optB88-vdW gives a neutral sulfur antisite on the selenium site (site 3 of 7) in Hf1 S3 Se7 Sn4 in No. 156 (45-atom host supercell, chemical potentials taken from the elemental phases) (remark: doubtful: it includes the strain energy of another functional's geometry) a defect formation energy of -0.39 eV.
PBEsol predicts that a neutral oxygen interstitial in Ba1 O8 Si2 U1 in No. 63 (24-atom host supercell, chemical potentials taken from the elemental phases) has a defect formation energy of 2.96 eV.
SevenNet-l3i5 (machine-learned potential) gives a neutral copper vacancy in C2 Cs1 Cu1 in No. 131 (32-atom host supercell, chemical potentials taken from the elemental phases) a defect formation energy of 3.09 eV.
PET-OMat-S (machine-learned potential) gives a neutral lithium interstitial defect in ordered Si0.5Sn0.5 in No. 69 (supercell of 48 atoms, under silicon-rich conditions) a defect formation energy of -0.32 eV.